Simulation summary

As measured, Ni3Mn (Pm-3m) has a saturation moment per atom of 1.1 μB (Cu3Au type, 0 K, ordered). When L12 Ni₃Mn is calculated with DFT-PBE, the magnetic moment per atom is 1.2 μB per atom.